DFT results

Calculations on the Zr-Co-Ni-In compound Zr2CoNiIn (#65) ((001) in-plane biaxial strain of +1.5%, no out-of-plane cell relaxation) with PBEsol yield a mean distance to the nearest neighbour of 2.656 Å, a shortest distance from Zr to its first shell of neighbours of 2.611 Å and a longest distance from Zr to its first shell of neighbours of 2.742 Å.